Formula  Space group  Theory  Logarithmic volume derivative of the magnetic moment  Modulus of hydrostatic compression [GPa]
Al₂Ga₃V₄  C2/m  r2SCAN  2.83  111
AlCuTi  Cmcm  r2SCAN  4.42  135
Ta5VRu4  P4/mmm  r2SCAN  -1.47  251
La₂Rh₄Sb₃Ti  P4̄m2  r2SCAN  4.79  122
Sc₁₄TiZr  Amm2  r2SCAN  0.80  60.0
CoFeScTa  P4mm  r2SCAN  2.05  141
Fe₂NiY  R3̄m  r2SCAN  0.86  110
Al₂CTi₆  Fm3̄m  r2SCAN  1.77  133